Calculated properties

r2SCAN+rVV10 run on Rh2O3(001)/Sc2O3(110) finished: work of separation = 1.41 J/m², shortest distance across = 1.99 Å, interface dipole = 2.13 eV
DFT-r2SCAN run on Hf6C5 (C2/m, no. 12) finished: bulk modulus = 209 GPa
r2SCAN+rVV10 with HSE06 band edges run on Rb2PtS2(001)/KF(100) interface finished: valence offset (film less substrate) = 3.95 eV, conduction offset (film less substrate) = -2.04 eV
DFT-r2SCAN run on La8Ge5I (I-4, no. 82) finished: formation energy = -0.98 eV/atom
HSE06+SOC run on junction between In0.1875Al0.4375Ga0.375As0.8125P0.1875 and In0.0625Ga0.9375As on a (001) In0.375Al0.625As substrate finished: electron barrier from the first layer into the second = -0.428 eV, hole barrier from the first layer into the second = -0.336 eV, computed first layer's gap = 1.58 eV, computed second layer's gap = 0.811 eV
r2SCAN with HSE06 band edges run on Er3Si5/CdS(000-1) contact (remark: this method failed a lab check: a barrier's change between two contacts on one III–V crystal; this method failed a lab check: a barrier's change between two nitrides or other such compounds on Si or Ge; 4f levels left out) finished: electron barrier = -0.145 eV, hole barrier = 2.31 eV
r2SCAN+rVV10 run on Lu2Sn2O7(110)/GaAs(110) finished: work of separation = 0.745 J/m², shortest distance across = 1.84 Å, interface dipole = -0.509 eV
r2SCAN+rVV10 run on Au(111)/MgGeO3(110) finished: shortest distance across = 2.34 Å, interface dipole = 0.470 eV
r2SCAN+rVV10 run on Fd-3m LuIr2(111) on P63mc CdSe(0001)B, fit 2 (remark: this method failed a lab check: work of separation) finished: work of separation = 2.27 J/m²
r2SCAN+rVV10 with HSE06 band edges run on Sb(0001) on top of BiGaO3(001) (remark: this method failed a lab check: a barrier's change between two metals on one substrate) finished: electron barrier = 0.443 eV, hole barrier = 2.50 eV
r2SCAN+rVV10 run on CaI2·2H2O (C2/m, no. 12) finished: bulk modulus = 15 GPa
r2SCAN+rVV10 run on R3m RbIO3(11-20) on Fm-3m BaSe(100) finished: work of separation = 0.443 J/m², shortest distance across = 2.64 Å, interface dipole = 0.0111 eV